When AgCuBr4 (P42/m) is calculated with r²SCAN+rVV10, the ρ$_{calc}$ is 4.34 g/cm^3 and the E$_{coh}$ is 2.44 eV atom⁻¹.
When Cl2 Li1 Tl1 (I4/mcm) is calculated with r2SCAN meta-GGA, the ρ$_{calc}$ is 4.86 g/cm^3, the formation energy ΔE$_{cp}$ relative to the most competing phases is 30 meV atom⁻¹ and the E$_{coh}$ is 3.16 eV atom⁻¹.